Computed values

Q: What does PBEsol give for a (110) slab of PtRu3GeSi3 (space group #99) (8.5 Å thick layer)?
A: The surface energy per unit area is 1.2 J/m².

Task: estimate the r2SCAN result for a N dopant on an O site (next to 2 Cd, 1 Ga and 1 In) in GaInCdO4 (space group #8) (substituted fraction x = 1/16).
Answer: total magnetization of the cell 1 μ_B and largest local magnetic moment (spin contribution) 0.640 μ_B

Q: What does HSE06 give for a film with its surfaces parallel to the (10-11) planes of Bi3SnAu3 (thickness ≈ 14 Å, indices referred to the ordered cell, Sb substituted for the outermost Bi)?
A: The average DOS within approximately ±0.2 eV of the Fermi level is 0.333 states/eV per atom.

Q: What does HSE06 give for a (110) slab of AuGeP2 (space group #122) (7.8 Å thick layer) (remark: doubtful: it includes the strain energy of another functional's geometry)?
A: The surface energy per unit area is 0.5 J/m².

Q: What does r2SCAN give for a (110) slab of Mo3TaTi (space group #42) (10.4 Å thick layer) (remark: doubtful: the average over energy may be far from the value at the Fermi level itself, and can even change the other way)?
A: The average DOS within approximately ±0.2 eV of the Fermi level is 0.942 states/eV per atom.

Q: What does PBEsol+DMFT give for Ga2Ni2ScLa (space group #164)?
A: The calculated band gap is 0.0 eV.

Q: What does SCAN0 give for a neutral N interstitial in NaBa4B3N6 (space group Im-3m) (28-atom cell) (remark: doubtful)?
A: The calculated maximum bandgap in the neighbourhood of the Fermi energy is 3.179 eV.

Q: What does r2SCAN give for a P dopant on a N site in Zr6N (space group #12) (substituted fraction x = 1/4)?
A: The substitutional energy is 2.1 eV.

Q: What does HISS give for PtNi6Cu (space group P4/mmm)?
A: The calculated band gap is 0.0 eV.

Task: estimate the r2SCAN result for the (10-11) surface of Cu2Sb3 (space group R-3c) (14.0 Å film).
Answer: average DOS within approximately ±0.2 eV of the Fermi level 0.415 states/eV per atom

Task: estimate the HSE06 result for a (100) slab of Pt2Nb (space group #71) (4.2 Å thick layer).
Answer: work function 4.8 eV

Q: What does r2SCAN give for the (110) surface of CaRu2Ga3 (space group Cmcm) (12.1 Å film)?
A: The surface energy per unit area is 1.4 J/m².